First-principles data

Calculations on the (110) surface plane of LaCuO3 (space group Pbcm, No. 57) (film thickness 7.6 Å) with r²SCAN yield an EA of 3.60 eV.

Calculations on a neutral Ga vacancy (site 1 of 4) in Ga2AlPAs2 (space group P3m1) (48-atom cell) with PBEsol yield a max. atomic spin moment m_s of 0.240 μB.

Calculations on Co5Pd (space group P4/mmm) with MEAM (force field) (remark: without LO-TO splitting) yield an ω_max(Γ) of 296 1/cm.

With PET-OMat-S (machine-learned potential), we obtain for Ce4Cu3PtIn2 (space group Amm2, No. 38) an average volume per atom of 22.8 Å^3/atom.

With r²SCAN, we obtain for the (110) surface of Ti4CoZn3 (space group P4/mmm) (10.7 Å film) a calculated E_g of 0.00 eV.

Calculations on F substituting for O (5-fold site) in Rb3FeO3 (space group C2/m) (1 in 12) with HSE06 yield a cell parameter a of 7.473 Å, a b-axis length of 11.53 Å, a c-axis length of 7.009 Å, an average distance from the impurity site to the 2 nearest atoms of 2.264 Å and a lattice volume change on a per-atom basis of 3.018 %.

Calculations on chalcopyrite AgGaS2 with PBEsol yield a bulk elastic modulus of 73 GPa. In experiments on it, the bulk modulus is 66.8 GPa.

Calculations on P_Se (4-fold site) in Sr2SnSe4 (space group Ama2, No. 40) (substituted fraction x = 1/16) with WC (remark: doubtful: it includes the strain energy of another functional's geometry) yield a substitution energy of 2.41 eV.

Calculations on Ti_Hf in Hf2CrB6 (space group P-31m, No. 162) (substituted fraction x = 1/6) with r²SCAN yield a density of states N(E) averaged over approximately E_F ± 0.4 eV of 0.203 states/eV per atom, a spin polarization P close to the Fermi level of 54.20 %, a net spin magnetic moment per cell of 6.577 μB and a max. atomic spin moment m_s of 2.352 μB.

With PBEsol, we obtain for Zr_Hf in Sc5HfCu4 (space group P4/mmm, No. 123) (substituted fraction x = 1/4) a substitution energy of -0.10 eV.

With HSE06, we obtain for the (010) surface of Ag2MnCr2S6 (space group C2/m) (5.1 Å film) (remark: doubtful) a surface energy of 0.69 J/m².

With LDA, we obtain for the (010) surface plane of orthorhombic BiVO4 (film thickness 5.9 Å) an ionization potential (IP) of 7.78 eV.

With r²SCAN, we obtain for the (11-20) surface plane of PtNi3 (space group R-3m, No. 166) (film thickness 3.9 Å) an electron work function of 4.51 eV.

Calculations on Va_Ga^× in Ag4GaSn (space group C2/m, No. 12) (supercell size: 24 atoms, reference: pure elements) with SevenNet-l3i5 (machine-learned potential) yield an E_form of 0.73 eV.

Calculations on Va_V^× in PdV2S2Se4 (space group C2/m, No. 12) (supercell size: 27 atoms, reference: pure elements) with SCAN+rVV10 (remark: doubtful: it includes the strain energy of another functional's geometry) yield an E_form of 4.37 eV.

With PET-OMAD-S (machine-learned potential), we obtain for Va_Pd^× in LuPd2Si2 (space group I4/mmm, No. 139) (supercell size: 25 atoms, reference: pure elements) an E_form of 1.74 eV.

Calculations on Pb3Hg3SeTe4S (space group Cm) with MS0 (remark: doubtful: it includes the strain energy of another functional's geometry) yield a ΔH_f of -0.20 eV atom⁻¹.

Calculations on the (10-10) surface plane of Mg5Bi (space group P-62m, No. 189) (film thickness 4.8 Å) with AM05 (remark: doubtful) yield a density of states N(E) averaged over approximately E_F ± 0.2 eV of 0.772 states/eV per atom.

Calculations on Li2Ba2ZrS5 (space group C2/m) with HSE06 yield a cell parameter a of 13.62 Å, a b-axis length of 4.012 Å, a c-axis length of 9.715 Å, a crystal density of 3.841 g/cc, a mean nearest-neighbour distance of 2.548 Å and a cell angle beta (conventional cell) of 118.4 °.

With vdW-DF3-opt2, we obtain for the (001) surface plane of Ca2ZnO3 (space group Immm, No. 71) (film thickness 14.5 Å) an ionization potential (IP) of 3.30 eV.

With HSE06, we obtain for Va_Mo^× (site 3 of 3) in NbMo5 (space group C2/m, No. 12) (cell size N_atoms = 36) a density of states N(E) averaged over approximately E_F ± 0.4 eV of 0.529 states/eV per atom.

With PBEsol, we obtain for SrMoF6 (space group Fm-3m) a density of states N(E) averaged over approximately E_F ± 0.4 eV of 0.516 states/eV per atom, a spin polarization P close to the Fermi level of 100 % and a max. atomic spin moment m_s of 1.234 μB.

Calculations on Cd_V in D022 VPt3 (substituted fraction x = 1/8) with r²SCAN (remark: doubtful) yield a density of states N(E) averaged over approximately E_F ± 0.4 eV of 0.880 states/eV per atom, a spin polarization P close to the Fermi level of 23.62 %, a net spin magnetic moment per cell of 5.758 μB and a max. atomic spin moment m_s of 1.449 μB.

Calculations on the (100) surface plane of LaCoPO (space group P4/nmm, No. 129) (film thickness 7.8 Å) with vdW-DF-C09 yield an electron work function of 3.48 eV.

With PBEsol, we obtain for the (110) surface plane of Sr3Cu2In4 (space group C2/m, No. 12) (film thickness 4.3 Å) an electron work function of 2.91 eV.

Calculations on BiCrF6 (space group R-3, No. 148) with r2SCAN-L yield a max. atomic spin moment m_s of 2.770 μB.

Calculations on the (11-20) surface plane of MgCdSTe (space group R3m, No. 160) (film thickness 8.6 Å) with N12 yield an EA of 3.46 eV.

Calculations on Co_i^× in HfCoSi (space group Pnma, No. 62) (supercell size: 24 atoms, reference: pure elements) with PET-OMat-S (machine-learned potential) yield an E_form of 2.37 eV.

With LDA, we obtain for K2O6IBr (space group R3m, No. 160) (remark: doubtful: it includes the strain energy of another functional's geometry) a KO3Br–KO3I mixing energy (R3m endmembers as reference) of 16.45 meV/atom.

With PBEsol, we obtain for Sb_V in VMoN2 (space group P-6m2, No. 187) (substituted fraction x = 1/9) a substitution energy of 6.90 eV.

With PBEsol, we obtain for a two-dimensional crystal of PtPdTe3Se (space group P3m1, No. 156) (N = 3 layers) (remark: doubtful) an electron work function of 5.28 eV.

With r²SCAN, we obtain for the (001) surface of Pd7InSb2As2 (space group C2/m) (15.1 Å film) (remark: doubtful) a density of states N(E) averaged over approximately E_F ± 0.2 eV of 0.418 states/eV per atom.